CaBi2SO3 in Cm; DFT-PBEsol (remark: doubtful: the cell and its end members may not have kept one structure); mixing enthalpy with respect to C2/m CaBi2O4 and C2/m CaBi2S4: 53.31 meV/atom
SrMn2P2 in P-3m1; DFT (r2SCAN) (remark: doubtful: it relaxed to a cell whose proportions differ from the given one's by over 8%; without LO-TO splitting); highest optical phonon frequency at Γ: 273 1/cm
YVIr2Al in I-4m2; r²SCAN+rVV10; theoretical energy gap: 0.00 eV
lithium silver aluminum sulfide LiAgAl2S4 in #82; DFT (r2SCAN); me*: 0.30 m₀
beryllium cadmium telluride Be5CdTe6 in #157; DFT (r2SCAN); volume: 24.4 Å3/atom
Hf3Co2In3 intermetallic in #189; MACE-MPA-0 (machine-learned potential) (remark: without LO-TO splitting); highest optical phonon frequency at Γ: 176 1/cm
Hf3In3Al2 intermetallic in #189; SevenNet-l3i5 (machine-learned potential) (remark: doubtful: it relaxed to a cell whose proportions differ from the given one's by over 8%); K0: 91 GPa
K2TaSCl5 in #107, in the unit cell of Rb2TaSCl5; N12; theoretical energy gap: 2.25 eV